Simulation summary

HfIr2In (I4/mmm) was studied in r2SCAN, where its theoretical energy gap equals 0.0 eV.
Within r2SCAN, TiNi2Si6 (P-3m1) is found to have a density of states N(E) averaged over approximately EF ± 0.4 eV of 0.341 states/eV per atom.
Within HSE06, the neutral point defect Cr_Nb in cubic CrNb (Pm3̄m, cubic) (supercell of 32 atoms, under chromium-rich conditions) (remark: doubtful: it includes the strain energy of another functional's geometry) is found to have an energy of formation of 2.8 eV.
Within r2SCAN+SOC, hexagonal Ge₂La₃PdSn₃(101̄0) surface (P6̄2m, hexagonal) (19.8-Å-thick slab) (remark: doubtful: the cells may differ in a second way, such as a distortion that only some of them made, so their differences needn't come from the stated change) is found to have a density of states N(E) averaged over approximately EF ± 0.2 eV of 0.404 states/eV per atom.
monoclinic ordered Mg₀.₅Cd₀.₅S (Cm, monoclinic) was studied in r2SCAN, where its mean interatomic distance between sulfur and its 4 nearest neighbouring atoms equals 2.497 Å.
cubic AgSbSn (F4̄3m, cubic) was studied in LDA, where its theoretical energy gap equals 0.0 eV.
Within HSE12s, a (100)-oriented slab of HfMgZn (thickness ~8 Å, In replacing the outermost Mg atoms) is found to have a theoretical energy gap of 0.0 eV.
A neutral Zr-on-Hf antisite in Hf2ZrSn2Se10 (P-1) (30-atom cell) was studied in LDA, where its density of states N(E) averaged over approximately EF ± 0.4 eV equals 0.319 states/eV per atom.